Calculations on gaseous Zr(OiPr)3 (name: triisopropoxozirconium) with ωB97X-D3(BJ) yield a Zr-O distance (center to ligand) of 1.933 Å and a O-Zr-O angle of 120 degrees.
Calculations on the third transition state in the aqueous cleavage of the Zr-O bond of ZrF3-OZr(OH)3 (a cluster model of ZrO2) by H3PO4 (3 further explicit waters, etchant at 1 mol/L, a path on which the metal first binds the new group; at this point: Zr-O forms) with B3LYP-D4/C-PCM yield a Zr-O distance (bond to the leaving group) of 2.137 Å, a magnitude of the imaginary frequency of 46 cm-1, a Zr-O distance (forming bond) of 3.293 Å and an angle between the forming bond and the bond to the leaving group of 83 degrees.
Calculations on the third transition state in the aqueous cleavage of the Zr-O bond of Zr(OH)3-OSi(OH)3 (a cluster model of a silicate of Zr) by F⁻ (3 further explicit waters, etchant at 1 mol/L, a path on which the metal first binds the new group; at this point: Zr-O breaks) with B3LYP-D4/C-PCM yield a Zr-O distance (bond to the leaving group) of 3.442 Å and a magnitude of the imaginary frequency of 46 cm-1.
Calculations on the second transition state in the aqueous cleavage of the Zr-O bond of Zr(OH)3-OSi(OH)3 (a cluster model of a silicate of Zr) by H2O2 (keeping its O-O bond) (3 further explicit waters, etchant at 1 mol/L, a path on which the metal first binds the new group; at this point: 3 H transfers) with B3LYP-D4/C-PCM yield a Zr-O distance (bond to the leaving group) of 2.070 Å and a magnitude of the imaginary frequency of 522 cm-1.